Simulation summary

When BaIr2B2 (space group I4/mmm) is calculated with r²SCAN, the Ba 5d partial density of states at the Fermi level per eV per Ba atom is 0.34, the Ir 5d partial density of states at the Fermi level per eV per Ir atom is 0.19 and the B 2p partial density of states at the Fermi level per eV per B atom is 0.15.